Within HSE06 hybrid DFT, Na on Al's site in AlSb (space group F-43m) is found to have a closest sodium–antimony distance, charge state 0 of 2.96 Å, a Δr(Na) from the lattice site, q = 0 of 1.06 Å, a closest sodium–antimony distance, charge state -1 of 2.82 Å, a Δr(Na) from the lattice site, q = -1 of 0.60 Å, a closest sodium–antimony distance, charge state -2 of 2.79 Å and a Δr(Na) from the lattice site, q = -2 of 0.19 Å.